Computed values

| Compound | Space group | Case | Theory | Result | measured |
|---|---|---|---|---|---|
| CGe<sub>3</sub> | P-4m2 | - | GFN1-xTB (tight binding) | C<sub>44</sub> 50.25 GPa; polycrystalline Poisson's ratio ν (Hill average) 0.290; empirical-model Hv 7.048 GPa; aggregate compressional wave velocity V<sub>P</sub> 5.498 km/s; aggregate shear-wave velocity V<sub>S</sub> 2.990 km/s; Debye temperature from elastic wave velocities 377.0 K | - |
| Rb (rubidium) | Im-3m | at 2 GPa | DFT (PBEsol) | C<sub>44</sub> 3.50 GPa; polycrystalline Poisson's ratio ν (Hill average) 0.404 | Rb (bcc, Im-3m) at ambient pressure: Poisson's ratio 0.29; Rb (cubic, Im-3m) at ambient pressure: C44 1.71 GPa (single crystal, 170 K) |